| formula | symmetry | functional | lowest ω_opt(Γ) (< 0 if imaginary) [cm-1] |
|---|---|---|---|
| Al5PAs4 | I-4m2 | PET-OMAD-S+D3(BJ) (machine-learned potential) | 68.75 |